r²SCAN+rVV10 predicts that Re(0001) on TiN(001) (rock salt structure) has a work of separation of 2.77 J/m², a work of adhesion (at most twice the metal's surface energy) of 2.77 J/m², a contact angle of 98 degrees and a spacing of 2.26 Å.
r²SCAN+rVV10 gives I-42m Cu2CdGeTe4(110) on R-3m KErTe2(10-11) a work of separation of 0.60 J/m², a shortest distance across of 2.49 Å and an interface dipole of 1.27 eV.